a wurtzite-phase AlN(0001) film with top and bottom CoAl(110) electrodes shorted together (8 cation planes thick, CsCl-type CoAl strained to fit the film, abrupt single-domain model, polarized from bottom to top, with one N vacancy in the outermost layer at the top interface, one per 42 Å², neutral cell) was studied in r²SCAN+rVV10 (remark: not checked against measurements), where its Bader electron transfer ΔN (defect → bottom-electrode atoms) equals -0.13 and its Bader electron transfer ΔN (defect → top-electrode atoms) equals 0.48.